GGA-PBE gives a silver-on-cadmium substitution in ZrCd2 (Fd-3m, cubic) (1-in-16 replacement) a substitutional energy of 0.15 eV.
GGA-PBEsol predicts that Pb substituting for Al (site 1 of 4) in Ti3Al5 (Pmmm) (1 in 20) has a substitutional energy of 1.14 eV.
DFT-LDA predicts that Pb2SiGeO6 (Cm) has a calculated density of 7.278 g/cm^3, a mean distance to the closest neighbouring atom of 1.865 Å, a cell parameter a of 13.90 Å, a b-axis lattice constant of 2.856 Å, a cell parameter along the c axis of 7.146 Å and a cell angle beta (conventional cell) of 100.5 degrees.
PBE+D3(BJ) gives a sheet of WMoS4 (C2/m) (2 layers) a mean distance to the closest neighbouring atom of 2.403 Å, a separation of the outermost nuclei along the surface normal of 9.219 Å and a mean layer spacing of 6.075 Å.
MACE-MPA-0 (machine-learned potential) predicts that O substituting for N in ZrNbN2 (P-6m2) (1 in 18) has a substitutional energy of -1.11 eV.
HSE06@PBE predicts that HfZrO4 (Pc) has a calculated max. energy gap near EF of 5.710 eV and a calculated energy gap between occupied and unoccupied states of 5.710 eV.
GGA-PBE gives the CuPt-ordered GaAs0.5Sb0.5 (11-20) surface (8.5 Å slab) an ionization energy of 4.72 eV.
PBE+D3 gives the neutral zinc vacancy in InGaZnO4 (R3m, rhombohedral) (28 atoms per supercell) a total spin moment per cell of 2 μ_B and a maximum site-projected spin moment of 0.500 μ_B.
GGA-PBEsol gives the LiFeN (11-20) surface (P63mc, hexagonal) (4.4 Å slab) (remark: doubtful) a mean distance to the closest neighbouring atom of 1.811 Å, a slab thickness d between the centres of the outermost atoms of 3.098 Å and a closest atom–atom distance of 1.685 Å.
GGA-PBEsol gives a (10-10) film of Ta2C (about 11 Å thick, with W for the outermost Ta) a near-Fermi-level density of states (DOS, window half-width ≈ 0.2 eV) of 0.573 states/eV per atom.
GGA-PBEsol gives a (100)-oriented film of MnCoF4 (approximately 10 Å in thickness, {110}-oriented in the parent tetragonal frame, chlorine in place of the outermost fluorine) a near-Fermi-level density of states (DOS, window half-width ≈ 0.2 eV) of 0.494 states/eV per atom, an electron spin polarization in an energy window around EF of -21.34 % and a maximum site-projected spin moment of 4.149 μ_B.
SevenNet-0+D3(BJ) (machine-learned potential) predicts that an indium-on-tin substitution in ZrSnS4 (P3m1, trigonal) (1-in-4 replacement) has a substitutional energy of 0.18 eV.
GGA-PBE predicts that the 3R-CuInO2 (11-20) surface (10.1 Å slab) has an ionization energy of 4.60 eV.
GGA-PBEsol predicts that the (100) surface of CoCuO4 (Cmmm) (12.1 Å film) has an E_surf of 0.93 J/m^2.
GGA-PBEsol gives the corundum-type In2S3 (0001) surface (5.9 Å slab) an E_surf of 0.34 J/m^2.
revPBE+D3(BJ) predicts that ordered GaTe0.5Se0.5 (R3m, rhombohedral) has a hole effective mass mh* harmonically averaged over directions of 0.140 mₑ.